DFT results

Ca₃Ag₃As₂P in P3 by PET-OMat-S+D3(BJ) (machine-learned potential) -> atomic volume 20.2 A^3/atom
CsKAgGaCl6 in P42/mmc by DFT (PBE) (remark: doubtful: the gap is so narrow that the bands may be inverted) -> electron effective mass m* 0.30 m_0
Fe2PtNi5 in Pmmm, -3.6% biaxial strain in the (100) plane by DFT (PBEsol) -> DOS within ~0.2 eV of EF 0.833 states/eV per atom, spin polarisation near the Fermi level -57.38 %, maximum spin magnetic moment on a single atom 2.853 μ_B, mean in-plane stress σ∥ (positive = tensile) -13.64 GPa
CoSBr in Pmmn by DFT (PBE) -> Fermi-level density of states 0.267 states/eV per atom
ordered RuGe₀.₇₅Si₀.₂₅ in R3, +1% (0001) biaxial strain by HSE06@PBE (remark: doubtful: the step to a band edge, which was taken from another method's bands, may not hold here) -> calculated E_gap 0.25 eV
ordered Cd₀.₂₅Mg₀.₅Zn₀.₂₅O in Amm2, +2.4% (001) biaxial strain by DFT (PBEsol) -> atomic volume 13.8 A^3/atom
Ti3VGe4Si4 in Imm2 by DFT (PBE) -> DOS within ~0.4 eV of EF 0.689 states/eV per atom
HfNiGe₂ in Pmn2₁, under uniaxial strain of +1.2% in the [001] direction by DFT (PBEsol) -> atomic volume 15.7 A^3/atom
ordered Zr₀.₅Ti₀.₅Cu in Pmma by PET-OMat-S (machine-learned potential) -> lowest zone-center optical phonon frequency (negative if imaginary) 45.82 1/cm
alpha-TeO₂, -1.6% (001) biaxial strain by DFT (PBE) -> energy relative to the unstrained structure 2.247 meV per atom, mean in-plane stress σ∥ (positive = tensile) -1.201 GPa
SiGeO4 in P21/c by DFT (PBE) -> electron effective mass m* 0.33 m_0
PdCo₅ in P6̄m2 by DFT (PBE) -> lattice constant a 2.570 Å, c 12.30 Å, mass per unit volume 9.463 g/cm³, average nearest-neighbor distance 2.471 Å, shortest center-to-vertex distance in the Pd coordination polyhedron 2.570 Å, longest Pd–neighbour distance in the first coordination sphere 2.673 Å